Computed values

CGaHfTa (#164) ((11-20) in-plane biaxial strain of +1%) was studied in r²SCAN, where its volume equals 15 Å³/atom.
Within r²SCAN, half-Heusler titanium cobalt antimonide (#216) (ε_[110] = -1%, uniaxial) is found to have a volume of 17 Å³/atom.